h-BN (space group P63/mmc), C on B's site next to C on B's site, at the measured lattice, charge +1, spin 1/2, about C2v symmetry, nucleus: N with 1 C at 1.39 Å and 2 B at 1.47 to 1.48 Å, 1.39 Å from the atom with the most spin, mean of 2 alike
functional: HSE06 hybrid DFT
nitrogen-14 hyperfine interaction tensor eigenvalue closest to zero: 0.21 MHz
intermediate-magnitude principal value of the ¹⁴N hyperfine tensor: -5.18 MHz
A(¹⁴N) principal value (largest in magnitude): -5.27 MHz
core-polarization contribution to the ¹⁴N isotropic hyperfine coupling constant: -1.04 MHz

gallium nitride, Rh_{Ga}, charge -1, spin 3/2, about C3v symmetry, nucleus: N with 4 Ga at 1.95 to 1.96 Å, 3.24 Å from the atom with the most spin
functional: HSE06 hybrid DFT
nitrogen-14 hyperfine interaction tensor eigenvalue closest to zero: 1.56 MHz
intermediate-magnitude principal value of the ¹⁴N hyperfine tensor: 1.56 MHz
A(¹⁴N) principal value (largest in magnitude): 2.21 MHz
core-polarization contribution to the ¹⁴N isotropic hyperfine coupling constant: -0.11 MHz

aluminum nitride, nearest-neighbor Hf_{Al}–N_{i} pair, charge +1, spin 1/2, about C1 symmetry, nucleus: N with 1 N at 1.34 Å, 2 Al at 1.86 to 1.93 Å and 1 Hf at 2.14 Å, part of the defect, 1.34 Å from the atom with the most spin
functional: HSE06 hybrid DFT
nitrogen-14 hyperfine interaction tensor eigenvalue closest to zero: -7.81 MHz
intermediate-magnitude principal value of the ¹⁴N hyperfine tensor: -8.80 MHz
A(¹⁴N) principal value (largest in magnitude): 39.5 MHz
core-polarization contribution to the ¹⁴N isotropic hyperfine coupling constant: -15.3 MHz